We ran r2SCAN+rVV10 on the band of the Si-O stretch of OH bonded to Si (mixed with the bend of OH bonded to Si; motion of the slab's own bonds; the highest in wavenumber of 3 such; one mode per cell) at the reacting site after the step O-H* + SiMe3Cl → O-SiMe3* + HCl on amorphous SiO2 with 4.1 OH/nm² (cell area 1.5 nm²) (remark: one small patch, and a learned potential made the glass; the product may have lower forms) and found that its average length of the stretching bonds is 1.595 Å, its axial component of the bond's Cartesian interatomic force constant is 32.0 eV/Å² and its portion of the band attributable to the stated motion is 33 %. When the band of the O-H stretch of weakly hydrogen-bonded OH bonded to Ga (one mode per cell) at the reacting site before the step O-GaMe2* + H2O → O-GaMe(OH)* + CH4 (earlier: GaMe3 binds at O-H and loses Me as CH4) on amorphous InGaZnO4 with 6.9 OH/nm² (cell area 1.2 nm²) is calculated with rev-vdW-DF2 (remark: one small patch, and a learned potential made the glass), the average length of the stretching bonds is 0.974 Å. When the band of the O-H stretch of OH bonded to Si (one mode per cell) at the reacting site after the step O-H* + Hf(NMe2)4 → O-Hf(NMe2)3* + HNMe2 on Si0.5Ge0.5(100) with OH on the Si atom and H on the Ge atom of every dimer, alternating sides along the row (cell area 1.2 nm²) is calculated with r2SCAN+rVV10 (remark: one random arrangement of the alloy; the product may have lower forms), the average length of the stretching bonds is 0.962 Å and the axial component of the bond's Cartesian interatomic force constant is 49.3 eV/Å². We ran PBEsol on the band of the antisymmetric C-H stretch of CH3 bonded to C (4 modes per cell) at the reacting site after the step Si-H* + Hf(MeCp)2Me(OMe) → Si-Hf(MeCp)2(OMe)* + CH4 on 2×1-reconstructed (100) face of silicon with one hydrogen atom chemisorbed on every dimer atom (cell area 1.2 nm²) (remark: the product may have lower forms) and found that its average length of the stretching bonds is 1.103 Å. We ran rev-vdW-DF2 on the band of the O-H stretch of hydrogen-bonded OH bonded to two Hf (3 modes per cell) at the reacting site before the step N-H* + HfCl4 → N-HfCl3* + HCl on aminated monoclinic HfO2(001), with 3.8 bridging NH2 and 3.8 bridging OH per nm² (1.1 nm² cell) and found that its average length of the stretching bonds is 1.011 Å. When the band of the symmetric C-H stretch of CH3 bonded to Si (3 modes per cell) at the reacting site after the step O-H* + SiMe3(NMe2) → O-SiMe3* + HNMe2 on hydroxyl-terminated hexagonal La2O3(0001) with a surface OH density of 10.0 nm⁻² (cell area 1.2 nm²) is calculated with r2SCAN+rVV10 (remark: one of several forms of this termination; the product may have lower forms), the average length of the stretching bonds is 1.096 Å and the axial component of the bond's Cartesian interatomic force constant is 29.6 eV/Å². We ran PBEsol on the band of the symmetric N-H stretch of NH2 bonded to two Mo (one mode per cell) at the reacting site before the step NH2* → NH* + H* (earlier: NH2 is adsorbed alone) on bare Mo(110) (1.1 nm² cell) and found that its average length of the stretching bonds is 1.027 Å. We ran PBEsol on the band of the Si-N stretch of NH2 bonded to Si (mixed with the motion of the slab's own bonds; the lower in wavenumber of 2 such; one mode per cell) at the reacting site before the step N-H* + N-Hf(NH2)3* → (N)2Hf(NH2)2* + NH3 (earlier: HfCl4 binds at N-H and loses Cl as HCl, then NH3 replaces the grafted group's Cl with NH2, releasing HCl (three times)) on β-Si3N4(0001) with 6.0 NH2 and 6.0 NH per nm² (1.5 nm² cell) and found that its average length of the stretching bonds is 1.754 Å. We ran r2SCAN+rVV10 on the band of the symmetric C-H stretch of CH2 bonded to C and three Ru (one mode per cell) at the reacting site before the step ZnEt* → Zn* + Et* (earlier: ZnEt2 dissociates at its bond to Et) on bare Ru(0001) surface (cell area 1.0 nm²) and found that its average length of the stretching bonds is 1.155 Å and its axial component of the bond's Cartesian interatomic force constant is 16.9 eV/Å². We ran r2SCAN+rVV10 on the band of the symmetric Zn-F stretch of F bonded to three Zn (6 modes per cell) on fluorinated wurtzite ZnO(0001), with 5.6 bridging F per nm² (1.1 nm² cell) (remark: the slab has an unscreened polarization field) and found that its average length of the stretching bonds is 2.105 Å and its axial component of the bond's Cartesian interatomic force constant is 2.3 eV/Å². When the band of the W-O stretch of O bonded to Hf and three W (the 2nd highest in wavenumber of 3 such; one mode per cell) at the reacting site after the step HfCl4 → HfCl3* + Cl* on W(110) with O occupying threefold hollows at half-monolayer coverage, (2×1) (cell area 1.1 nm²) is calculated with PBEsol (remark: the product may have lower forms), the average length of the stretching bonds is 2.081 Å. When the band of the symmetric Ga-N stretch of N bonded to three Ga and Hf (mixed with the skeletal bend at Ga bonded to four N; 2 modes per cell) at the reacting site after the step Hf(NMe2)4 → Hf(NMe2)3* + NMe2* on bare GaN(10-10) (1.0 nm² cell) is calculated with PBEsol (remark: the product may have lower forms), the average length of the stretching bonds is 2.001 Å.